Simulation summary

Hf3 S1 Se1 Te4 in No. 156, (0001)-plane biaxial strain: +0.8%
functional: mTASK
average DOS within approximately ±0.2 eV of the Fermi level: 0.057 states/eV per atom

Ag2 Mg2 Sb4 Sr3 in No. 164
functional: r2SCAN
theoretical density: 5.189 g/cm3
mean nearest-neighbor separation: 2.988 Å
cell length a: 4.758 Å
lattice parameter c: 16.55 Å
mean first-shell distance at the Sb site: 2.830 Å